Calculated properties

formula & symmetry & theory & result \\
\hline
NaNbS$_3$ & R3c & PBEsol & density 3.357 g/cm³; mean distance to the nearest neighbour 2.392 Å; lattice constant a 6.658 Å; lattice constant c 16.39 Å; mean distance from the S site to its 2 nearest neighbours 2.445 Å \\
Sr$_2$AlNbO$_6$ & I4/m & PBEsol & density 5.537 g/cm³; mean distance to the nearest neighbour 2.075 Å; lattice constant a 5.492 Å; lattice constant c 7.777 Å; mean distance from the Al site to its 6 nearest neighbours 1.915 Å \\
MgCd & Fd$\bar{3}$m & PBEsol & density 5.452 g/cm³; mean distance to the nearest neighbour 3.002 Å; lattice constant a 6.932 Å; mean distance from the Mg site to its 8 nearest neighbours 3.002 Å \\
MgCuW$_2$O$_8$ & P2 & PBE & density 7.169 g/cm³; mean distance to the nearest neighbour 1.884 Å; lattice constant a 4.715 Å; lattice constant b 5.799 Å; lattice constant c 4.946 Å; β of the conventional cell 91.47 ° \\